Calculated properties

According to r2SCAN, Nb3S in I-42m has a G of 86.8 GPa, an E-modulus of 227 GPa, a Poisson ratio (ν) of 0.31, a mass per unit volume of 7.93 g/cm³, a bulk modulus B of 197 GPa and a universal elastic anisotropy index of 0.06. According to r2SCAN, PdNiCa3 in P21/m has an enthalpy of formation of -0.34 eV atom⁻¹. According to HSE06, Ru3Pa2Si in R-3m has a theoretical VBM–CBM gap of 0.00 eV. According to r2SCAN, ZrPt2Zn2 in I4/mmm has a magnitude of e²qQ/h at the Zn site of 9.84 MHz and a maximum zinc nuclear quadrupole resonance (NQR) frequency of 2.95 MHz.